Computed values

[HSE] tetragonal Ni4 Sc5 Zn1(110) slab (space group P4/mmm, tetragonal), slab thickness = 4.5 Å: electron work function = 3.31 eV
[mBEEF] IrBiP (space group P21/c), (001) surface, 11.7 Å film: electron work function = 4.76 eV
[r²SCAN] Zr2TaSnSe8, neutral Sn-on-Se antisite (site 7 of 8) in a sheet, 36-atom cell (remark: doubtful): electron work function = 4.99 eV
[r²SCAN+SOC] tetragonal Ru2 Ta3 W1(101) slab (space group P4/mmm, tetragonal), slab thickness = 12.0 Å: electron work function = 4.30 eV
[BEEF-vdW] trigonal Al1 La1 Si2(11-20) slab (space group P-3m1, trigonal), slab thickness = 8.3 Å: electron work function = 3.72 eV
[HSE] As2 Eu1 Ru2, (101) surface slab, thickness ~8 Å, P replacing the outermost As atoms: electron work function = 4.60 eV
[GGA-PBEsol] monoclinic Au2 Mg3 Zn4(010) slab (space group C2/m, monoclinic), slab thickness = 4.3 Å: electron work function = 4.02 eV
[r²SCAN+D4] BaTlAs (space group P3m1), (11-20) surface, 4.6 Å film (remark: doubtful): electron work function = 3.01 eV
[r²SCAN+rVV10+SOC] tetragonal Cu1 Rh5(110) slab (space group P4/mmm, tetragonal), slab thickness = 3.8 Å: electron work function = 5.22 eV
[GAM] tetragonal Ir1 Nb5 Rh4(110) slab (space group P4/mmm, tetragonal), slab thickness = 8.0 Å: electron work function = 4.16 eV
[MVS] VWCr2 (space group Fm-3m), (110) surface, 4.2 Å film: electron work function = 4.78 eV
[N12] MnNi2Ga3 (space group P4/mmm), (110) surface, 7.7 Å film: electron work function = 4.28 eV
[HISS] cubic Ir1 Ni1 Sc1 Y1(110) slab (space group F-43m, cubic), slab thickness = 4.6 Å: electron work function = 3.01 eV
[r²SCAN+SOC] tetragonal Pd3 Sc2 Y1(101) slab (space group P4/mmm, tetragonal), slab thickness = 9.4 Å: electron work function = 3.41 eV
[GGA-PBEsol] tetragonal Mn1 Ru1 Ta2(110) slab (space group P4/mmm, tetragonal), slab thickness = 4.3 Å: electron work function = 4.57 eV
[LDA] tetragonal Ag2 Cu1 Se4 Sn1(100) slab (space group I-42m, tetragonal), slab thickness = 11.4 Å: electron work function = 5.07 eV
[HSE] trigonal Hf1 N3 Y2(10-10) slab (space group P-3m1, trigonal), slab thickness = 8.6 Å: electron work function = 3.56 eV
[HSE] Fe1 Rh1 Ta4, (101) surface slab, thickness ~8 Å, Ru replacing the outermost Fe atoms (remark: doubtful: this k-mesh is coarse for a metal): electron work function = 4.51 eV
[HSE] beta-Mn-type Mo3Al2C(001) slab, slab thickness = 6.8 Å: electron work function = 4.32 eV
[HSE] monoclinic Cr1 Mn1 Se4 (space group P2/m, monoclinic), nanosheet, layer count 1: electron work function = 6.07 eV
[GGA-PBEsol] tetragonal Ag3 Pt1(100) slab (space group I4/mmm, tetragonal), slab thickness = 4.0 Å: electron work function = 4.82 eV
[r²SCAN+rVV10] Mg5Ag4Zn (space group P4/mmm), (101) surface, 9.8 Å film: electron work function = 3.79 eV
[v2-sregTM] hexagonal Ge1 Ir1 Ti1(11-20) slab (space group P-6m2, hexagonal), slab thickness = 6.4 Å: electron work function = 4.52 eV
[r²SCAN+SOC] tetragonal Al1 Mg1 Rh2(110) slab (space group P4/mmm, tetragonal), slab thickness = 8.5 Å: electron work function = 4.45 eV